Simulation summary

Crystal; Case; Method; Remark; Electric quadrupole coupling constant C_Q of the O-17 nucleus [MHz]
amorphous InGaZnO4 of low density (5.24 g/cm³); "O atom (bonded to 1 Ga and 2 Zn; to 1 In, 1 Ga and 2 Zn without the defect; 3.09 Å from the defect) at interstitial H (charge -1; as a hydroxyl; nearest metals Zn at 2.4 Å, Zn at 2.5 Å, Zn at 2.6 Å, In at 3.1 Å and Ga at 3.3 Å)"; HSE06 on r2SCAN geometries; "such values missed their lab check; a learned potential made the glass; metals trap two of the electrons, and in HSE06 such forms are almost never as stable as charge +1; includes a lasting rearrangement of the glass"; 5.28